Experiment gives HfCl3 (phase not stated) a formation enthalpy of -195 kcal/mol (298 K). We ran rVV10 on hafnium trichloride (No. 162) (remark: doubtful: it includes the strain energy of another functional's geometry) and found that its formation energy is -1.83 eV/atom.
When Ga2AlN2Sb (No. 156) is calculated with PET-MAD-S 1.6 (machine-learned potential), the formation energy is -0.59 eV/atom.
We ran PET-OMAD-S (machine-learned potential) on CaGaAl2As (No. 156) and found that its formation energy is -0.41 eV/atom.
We ran PET-OMat-S (machine-learned potential) on LiSc (No. 123) and found that its formation energy is 0.12 eV/atom.
We ran PET-OMat-S (machine-learned potential) on AgGa4 (No. 68) and found that its formation energy is 0.03 eV/atom.
We ran LAK on Sr2MgGe2O7 melilite (remark: doubtful: it includes the strain energy of another functional's geometry) and found that its formation energy is -2.71 eV/atom.
When Ga3PAsSb (No. 156) is calculated with GGA-PBEsol, the formation energy is -0.23 eV/atom.
When Hf3SnO8 (Pm-3m) is calculated with r2SCAN+rVV10, the formation energy is -3.35 eV/atom.
When TaMoS2Te2 (P-6m2) is calculated with rev-vdW-DF2, the formation energy is -0.56 eV/atom.
We ran GGA-PBE on RuNiCu3 (No. 107) and found that its formation energy is 0.16 eV/atom.
When Ag2PbSnS4 (No. 12) is calculated with SCAN (remark: doubtful: it includes the strain energy of another functional's geometry), the formation energy is -0.33 eV/atom.
When Pb2NbSnO6 (No. 25) is calculated with GGA-PBE, the formation energy is -1.72 eV/atom.
When Cd2Hg6S7Se (No. 8) is calculated with PBEsol+D3(BJ), the formation energy is -0.40 eV/atom.
When half-Heusler TiPtGe (F-43m) is calculated with GGA-PBE, the formation energy is -0.83 eV/atom.
When Zr2Fe4SnC (No. 123) is calculated with WC (remark: doubtful: it includes the strain energy of another functional's geometry), the formation energy is 0.33 eV/atom.
When Ca2In2O5 (No. 15) is calculated with GGA-PBEsol, the formation energy is -2.11 eV/atom.